Calculated properties

Within HSE06-D3(BJ)//r2SCAN+rVV10, the reaction Al* + F* + HNMe2(g) → Al(NMe2)* + HF(g) at a top Al atom (originally bonded to 3 F and 3 O) on F-terminated α-Al2O3(0001) (10.2 F/nm²) (rebuilt surface, 1.37 nm² simulation cell) (remark: not checked against measurements; the surface has many rebuilt forms, and lower ones may exist) is found to have an energy change on ligand uptake of -0.17 eV.
Pbcn-HfO2 containing 3.12 at.% Y (cation basis) and 1.56 at.% H (anion basis) (cell and ions relaxed to zero stress, single Hf31YO63H SQS cell) was studied in LDA (remark: not checked against measurements), where its calculated electronic band gap (counting any defect levels) equals 4.73 eV.
Within HSE06, a substitutional Cd impurity at the Al site (Cd_Al) in InAlP2 in No. 115 is found to have a shortest Cd–P separation, defect charge 0 of 2.52 Å, a Cd displacement from the ideal lattice site, charge state 0 of 0.03 Å, a shortest Cd–P separation, defect charge -1 of 2.54 Å and a Cd displacement from the ideal lattice site, charge state -1 of 0.01 Å.
H_i in a-In-Zn-O (In:Zn = 1:2) (N = 156 atoms, sample 6) was studied in r2SCAN + transition-state theory (remark: a learned potential made the glass; not checked against measurements), where its H/D diffusivity ratio, D_H/D_D, at 100 °C equals 1.5, its H/D diffusivity ratio, D_H/D_D, at 200 °C equals 1.3, its H/D diffusivity ratio, D_H/D_D, at 300 °C equals 1.3 and its H/D diffusivity ratio, D_H/D_D, at 400 °C equals 1.2.
one adsorbed Ti atom on a (111)-oriented Cu substrate compressed by 1.5% along both in-plane directions was studied in transition-state theory on PBEsol with r2SCAN+rVV10's prefactor (remark: not checked against measurements; only a scale, as the barrier is under 3 kT), where its site-to-site jump frequency per path along the easiest direction at 25 °C equals 1.4e+12 s⁻¹, its site-to-site jump frequency per path along the easiest direction at 100 °C equals 1.5e+12 s⁻¹, its site-to-site jump frequency per path along the easiest direction at 250 °C equals 1.6e+12 s⁻¹ and its site-to-site jump frequency per path along the easiest direction at 400 °C equals 1.7e+12 s⁻¹.
Within RPBE//rev-vdW-DF2, the reaction Al(CH3)3* → Al(CH3)2* + CH3* on Mo(321) precovered with 3.0 (CH3)3CN per nm² (1.67 nm² cell) (remark: the layer has a lower arrangement that the search missed; the layer rearranges into a higher form than its reference, and a lower one may exist; the search may have missed a lower arrangement of the layer; the clean surface's cell may differ in width; the clean surface's value is doubtful) is found to have a transition-state energy relative to that on the clean surface, both referenced to the gas phase of 2.61 eV.
An O atom (neighbours Ga at 1.88 Å (which has 5 O), Zn at 2.04 Å (4 O), In at 2.18 Å (4 O), In at 2.25 Å (6 O); 2.43 Å from the defect) at an O vacancy (charge +2; the missing O was bonded to 2 In and 1 Zn; nearest metals In at 1.7 Å, In at 2.4 Å, Zn at 2.8 Å, Ga at 3.1 Å and Zn at 3.5 Å) in amorphous In-Ga-Zn oxide (In:Ga:Zn = 2:1:2) was studied in HSE06 on r2SCAN geometries (remark: such values missed their lab check; a learned potential made the glass), where its NQCC C_Q for ¹⁷O equals 2.90 MHz and its electric-field-gradient (EFG) asymmetry η equals 0.43.
Within finite-field PBEsol, those unreacted Si-H bonds that were held in place (3 per cell) around the step O-H* + HfCl4 → O-HfCl3* + HCl on Si(100)-2×1 saturated with one OH and one H per dimer (OH groups aligned on one side of the row) (A_cell = 1.2 nm²) (remark: not checked against measurements; each bond is taken as a local mode) is found to have a total IR int. of their str. modes (before step, out-of-plane E-field) of 43 km/mol.
Within r2SCAN+rVV10//rev-vdW-DF2, cyclo[C(CH2CH3)CH(O)CHCHCH] adsorbed on Rh(100) (remark: the same calculation in rev-vdW-DF2 missed its lab check) is found to have a formation energy E_f with respect to gaseous CH4, H2O and H2 of 5.68 eV.
Within r2SCAN+rVV10, CH4 adsorption on the bare tetragonal-phase SrTiO3(001) slab, SrO termination (0.83 intact molecules per nm²) (remark: the real surface's reconstruction is left out) is found to have an energy cost of deforming the surface to its adsorbed geometry of 0.00 eV, an adsorbate deformation energy of 0.00 eV, a ΔE_int of the deformed adsorbate and slab of -0.24 eV, a non-local dispersion part of the adsorption energy of -0.11 eV, a ΔZPE of adsorption of 0.04 eV and a top harmonic vibrational wavenumber of the adsorbate of 3135 1/cm.
a short-circuited Mo(110)/Hf0.5Zr0.5O2(001)/Mo(110) capacitor with a polar Pca2_1 film (8 cation planes thick, ordered alloy, bcc Mo strained to fit the film, single domain, polarization counted from cubic fluorite, with Si in place of all the outermost cations at its top interface, polarized toward the top interface) was studied in RPBE on r2SCAN+rVV10 geometries (remark: not checked against measurements; an interface reacted), where its electric field in the film perpendicular to the interfaces (positive in the polarisation direction) equals -2.8 MV/cm.
Within optB88-vdW//rev-vdW-DF2, cleavage of TaI5* into TaI4* + I* on an Al3Ta(110) slab terminated by Al and pre-covered by 7.2 CH3 per nm² (lateral cell area: 1.4 nm²) (remark: the same calculation in rev-vdW-DF2 missed its lab check on clean surfaces' barriers; the layer has a lower arrangement that the search missed; the layer rearranges into a higher form than its reference, and a lower one may exist; any barrier to entering the layer is left out; only an estimate, as no saddle converged) is found to have a TS energy vs. gas-phase reactant of -0.50 eV.
Within rev-vdW-DF2, the band of the antisymmetric C-H stretch of CH3 bonded to O (2 modes per cell) at the reacting site after the step O-H* + SiMe3(OMe) → O-SiMe2(OMe)* + CH4 on SiO2(101) (α-cristobalite, 4.9 single silanols/nm²) (A_cell = 1.6 nm²) (remark: the product may have lower forms) is found to have a mean internuclear distance r of the bonds taking part in the stretch of 1.101 Å.
The band of the Si-N stretch of N bonded to two C, Hf and Si (mixed with the symmetric Si-C stretch of CH3 bonded to Si; one mode per cell) at the reacting site after the step O-H* + SiMe2(NMe2)2 → O-SiMe2(NMe2)* + HNMe2 on hydroxylated monoclinic HfO2(-111), with 2.3 terminal OH and 2.3 bridging OH per nm² (1.3 nm² cell) was studied in rev-vdW-DF2 (remark: such values missed their lab check in r2SCAN+rVV10; the product may have lower forms), where its harm. freq. equals 583 1/cm.
One impact of a neutral 50 eV Ar atom on pristine tungsten (110) surface (θ_i = 0° from the normal, aim point 0.1 Å off the center of the widest top-layer gap, impact parameter b = 1.57 Å (top W) and 1.73 Å (top W), T_slab = 0 K, depth = 0 at the topmost host atom, positive downward) was studied in r2SCAN molecular dynamics (remark: one trajectory, not a mean), where its distance of the incident particle from the nearest target atom 0.8 fs into the simulation equals 4.27 Å, its distance of the incident particle from the nearest target atom 5 fs into the simulation equals 3.67 Å, its distance of the incident particle from the nearest target atom 9.2 fs into the simulation equals 3.10 Å, its distance of the incident particle from the nearest target atom 13.4 fs into the simulation equals 2.56 Å, its distance of the incident particle from the nearest target atom 17.8 fs into the simulation equals 2.09 Å and its distance of the incident particle from the nearest target atom 22.4 fs into the simulation equals 1.76 Å.
Within PBEsol ΔSCF on r2SCAN+rVV10 geometries, a surface O atom (bonded to Si, and to Hf of the adsorbate; level with the adsorbate-free surface's top heavy atom) beside reacted Hf(NMe2)4 (turned into C8H25HfN4 (with H from the slab, on O)) on (OH + H)/Si0.5Ge0.5(100) (Si–OH and Ge–H on each dimer, alternate sides of the row) (0.82 nm⁻² coverage) (remark: its lab check passed, but had no case like this; one random arrangement of the alloy; other products may be lower) is found to have a BE(O 1s) relative to E_vac of the surface prior to adsorption (single-line experimental calibration) of 534.88 eV.
The ligand transfer F* + GeCl4 → Cl* + GeFCl3, which hands Cl to a top Ga atom (originally bonded to 5 F) on GaF3(01-12) at its fivefold site (2.01 nm² cell) was studied in HSE06-D3(BJ)//r2SCAN+rVV10 (remark: r2SCAN+rVV10 missed its lab check on barriers), where its E(TS) − E(adsorbed state) equals 0.30 eV, its transition-state energy vs. reactants at infinite separation equals -0.38 eV and its transition-state energy relative to the adsorbed products equals 0.21 eV.
the bond-breaking step Ir(CH2CHCH2)3* → Ir(CH2CHCH2)2(CH2CCH2)* + H* on oxygen-precovered iridium (211), 7.7 O nm⁻² (lateral cell area: 1.82 nm²) was studied in rev-vdW-DF2 (remark: this method missed its lab check on clean surfaces' barriers), where its E_TS − E_IS, with the adsorbed reactant as initial state equals 1.18 eV and its TS energy vs. gas-phase reactant equals -0.97 eV.
Within HISS, Os on Ti's site in rutile TiO2 in P42/mnm (net spin 0 μB at charge +4 and 1 μB at charge +3) (remark: an unsure charge correction; depends on the cell's size; such values missed their lab check) is found to have a reorganization energy in charge state +4, from the optimized geometry of charge state +3 of 0.92 eV, a Huang–Rhys factor in charge state +4, starting from the geometry of charge state +3 of 24, an effective phonon energy at charge +4, +4/+3 configuration coordinate of 31 meV, a reorganization energy in charge state +3, from the optimized geometry of charge state +4 of 0.92 eV, a Huang–Rhys factor in charge state +3, starting from the geometry of charge state +4 of 25 and an effective phonon energy at charge +3, +4/+3 configuration coordinate of 30 meV.
The band of the scissor of CH2 bonded to O and Ru (one mode per cell) at the reacting site after the step OMe* → H2C=O* + H* (earlier: OMe is adsorbed alone) on bare Ru(0001) (1.0 nm² cell) was studied in rev-vdW-DF2 (remark: not checked against measurements; the product may have lower forms), where its integrated IR absorption intensity per cell, polarised along the surface normal equals 1.2 km/mol.
Within binary-encounter-Bethe (BEB) theory on Hartree-Fock orbitals with an ωB97M-V threshold, gaseous Co(NO) (name: nitrosylcobalt) (remark: not checked against measurements; its ionization threshold is unsure; Hartree-Fock's electronic state differs from DFT's, so it's rougher; a ground state's spin is unsure; spin-contaminated; lacks the spin-orbit correction) is found to have a Maxwellian-averaged ionization rate coefficient at an electron temperature of 2 eV of 5e-16 m³/s, a Maxwellian-averaged ionization rate coefficient at an electron temperature of 3 eV of 2.7e-15 m³/s, a Maxwellian-averaged ionization rate coefficient at an electron temperature of 5 eV of 1.3e-14 m³/s and a Maxwellian-averaged ionization rate coefficient at an electron temperature of 10 eV of 5.2e-14 m³/s.
A Pt interstitial (Pt_i) in HfZrO4 in No. 65 (using elemental reference phases for the atomic chemical potentials) was studied in rev-vdW-DF2 with HSE06 band edges (remark: a lower state may be missing; not checked against measurements), where its formation energy (E_F = E_g/2) equals 4.29 eV and its defect charge state q (E_F at midgap) equals 0.00 e.
Within r2SCAN, an Ir interstitial (Ir_i) in ZrB2 in No. 191 (remark: not checked against measurements; may not be converged with the cell's size; it pushes an atom of B off its site) is found to have a dissolution energy of Ir, referenced to bulk Ir of 7.55 eV.
O vacancy in the vicinity of the a-SiO2/a-Al2O3 interface (0.9 Å into the amorphous SiO2 from interface 1, total charge 0, reaction: Si-Si + a free H atom → Si• + H-Si, or a bridge of H) was studied in RPBE (remark: one path at one site in one model; not checked against measurements), where its TS energy vs. the neutral site alone plus a free H atom equals 0.20 eV and its energy of the final state relative to the neutral site alone and an isolated H atom equals -0.22 eV.
Within HSE06 ΔSCF on r2SCAN+rVV10 geometries, an F atom (bonded to 3 In of the surface) of reacted MoF6 (split into F5MoO (with O from the slab, on In) and F (on In)) on fluorinated bixbyite In2O3(111), with 3.4 bridging F per nm² (coverage 0.56 per nm²) (remark: not checked against measurements; other products may be lower) is found to have a F 1s core-electron binding energy shift (ΔCEBE) relative to F bound to Mo in an isolated MoF6 molecule of -3.07 eV.
P on Ge's site next to a vacancy of Ge in diamond-cubic Ge in Fd-3m (at the measured lattice, charge 0, spin 1/2, about Cs symmetry, nucleus: Ge with 3 Ge at 2.46 to 2.48 Å, with the most spin) was studied in PBEsol on HSE06 geometries (remark: probably depends on the cell's size; sensitive to the k-mesh; rough, as it's sensitive to the k-mesh; the isotropic part lacks core polarization), where its ⁷³Ge Fermi contact hyperfine interaction equals -120 MHz and its b(⁷³Ge) (hyperfine tensor with A∥ = a + 2b) equals -8.99 MHz.
Within PBEsol ΔSCF on r2SCAN+rVV10 geometries, a C atom (bonded to 3 H and C; one of 6 alike) of intact adsorbed SiH2(NHtBu)2 on pristine MgO (100) facet (0.71 nm⁻² coverage) (remark: not checked against measurements) is found to have a core-level C 1s binding-energy shift (relative to C bonded to 3 H and C in gaseous SiH2(NHtBu)2) of -0.86 eV.
Within LAK on r2SCAN geometries, a Ga atom (bonded to 4 O; 3.89 Å from the defect) at an O vacancy (charge +2; the missing O was bonded to 1 Ga and 3 Zn; nearest metals Zn at 2.3 Å, Zn at 2.8 Å, Zn at 3.3 Å, Zn at 3.3 Å and Zn at 3.6 Å) in amorphous Ga-Zn-O with Ga:Zn = 1:2 (remark: such values missed their lab check; a learned potential made the glass; includes a lasting rearrangement of the glass) is found to have a C_Q(⁷¹Ga) of 17.8 MHz.
Within r2SCAN, Ni on Al's site in rhombohedral LaAlO3 in R-3c (net spin 1 μB at charge 0 and 2 μB at charge -1) is found to have a total mass-weighted distortion ΔQ (0/-1) of 1.99 amu^½ Å and a max. atomic displacement, 0/-1 of 0.12 Å.
an extra Sc atom in amorphous sp²-bonded BN (charge state q = +1, electron chemical potential at midgap, average over the cells' most stable sites) was studied in r2SCAN+rVV10 on r2SCAN geometries (remark: not checked against measurements; the glass is a bond-switching model; the guest binds to a flaw of the glass in some cells; an electronic state is unsure; the glass settled further in some cells), where its E_sol (ref. bulk Sc) equals -3.34 eV and its solution energy with a gas-phase Sc atom as reference equals -7.54 eV.
Within DD-PBE0 on HSE06 geometries, Ca on Al's site next to Ga on Al's site in wurtzite AlN in P63mc (charge 0, spin 1/2, about C1 symmetry, nucleus: Al with 4 N at 1.87 to 1.90 Å, 4.51 Å from the atom with the most spin) is found to have an aluminum-27 nuclear quadrupole coupling eQV_zz/h of -2.37 MHz and a site spin magnetisation (Voronoi-cell integration) of 0.005 electrons.
Within HSE06 on r2SCAN geometries, an O atom (neighbours Zn at 1.91 Å (which has 4 O), Zn at 2.05 Å (5 O), In at 2.16 Å (5 O), In at 2.42 Å (5 O); 2.99 Å from the defect) at an O vacancy holding two H (charge 0; as two H on metals; the missing O was bonded to 2 In and 2 Zn; nearest metals Zn at 1.8 Å, In at 2.2 Å, In at 2.4 Å, Zn at 2.6 Å and Ga at 3.3 Å) in amorphous In-Ga-Zn-O (In:Ga:Zn = 1:1:2) (remark: such values missed their lab check; a learned potential made the glass) is found to have a NQCC C_Q for ¹⁷O of 1.18 MHz and an electric-field-gradient (EFG) asymmetry η of 0.39.